Simulation summary

MnTi2O5 (Cmcm); HSE06; calculated minimum direct band gap 2.70 eV
NaHg11Zn5RuO18 (P1); r2SCAN; shear modulus 14 GPa; Young's modulus (Y) 38 GPa
orthorhombic Ba2SiO4, interstitial H (H_i); the study of a defect (r2SCAN, against HSE06's band edges); defect formation energy at mid-gap under the most favorable growth conditions 1.24 eV
Ag31SbO16N16S8 (P1), start: r²SCAN; GW (G0W0 from r2SCAN); calculated VBM–CBM gap 1.58 eV